DFT results

TlTbP2Se6 [P21] by r²SCAN and r²SCAN+rVV10 (remark: signs depend on the cell's orientation) -> EO coefficient r22 -4.08 pm/V, EO coefficient r61 -0.92 pm/V, EO coefficient r43 -0.40 pm/V, EO coefficient r12 -0.40 pm/V, EO coefficient r63 0.37 pm/V, EO coefficient r32 -0.35 pm/V